Calculated properties

formula	symmetry	case	functional	remark	result	experimental value
LiBiV$_{2}$O$_{7}$	C2	+0.8% uniaxial strain along [001]	PBEsol	-	calculated energy band gap 2.33 eV	-
TiW$_{2}$NbSi$_{4}$	Pmm2	-	SevenNet-l3i5 (machine-learned potential)	-	Hill shear modulus 55.37 GPa; E$_{Hill}$ 148.4 GPa; Poisson's ratio (Hill) 0.340; polycrystalline P-wave velocity 5.158 km/s; isotropic aggregate V$_{S}$ 2.540 km/s; Debye temperature from elastic wave velocities 344.2 K	-
WPt$_{2}$S$_{6}$	-	nanosheet	PBEsol	-	DOS within ~0.2 eV of E$_{F}$ 0.611 states/eV per atom	-
Ni$_{3}$Fe	R$\bar{3}$m	at 12 GPa	PBEsol	-	DOS within ~0.2 eV of E$_{F}$ 1.219 states/eV per atom; average Fermi velocity 2.723 10⁵ m/s; electron spin polarization in an energy window around E$_{F}$ -54.58 %; maximum local spin moment 2.202 Bohr magnetons	Fe0.25Ni0.75 (Pm-3m) at ambient pressure: ordered moment = 3.1 μB (single crystal, for Fe, 300 K, atomically ordered, neutron scattering)
LiBiS3	R-3c	-	PBEsol	doubtful: it relaxed to a cell whose proportions differ from the given one's by over 8%; without LO-TO splitting	highest Γ-point phonon frequency 425 cm-1	-
As2AlN3	R3	-	LDA	doubtful: it includes the strain energy of another functional's geometry	formation energy from the elements 0.03 eV/atom	-
Hf$_{5}$N$_{5}$O$_{2}$	C2/m	-	vdW-DF2	-	DOS within ~0.4 eV of E$_{F}$ 0.125 states/eV per atom	-
TiSnS$_{4}$	P3m1	+2% biaxial strain in the (0001) plane	PBE+D3(BJ)	-	V/N 21.2 Å³ per atom	-